First-principles data

amorphous phase of InGaZnO4 (3 K/ps quench), O atom (bonded to 2 In, 1 Ga and 1 Zn at 1.85 to 2.51 Å), no defects, quench #3 by r2SCAN with semicore states (remark: such values missed their lab check; a learned potential made the glass; the sign means little, as η is near 1) → quadrupole coupling C_Q of ¹⁷O 3.72 MHz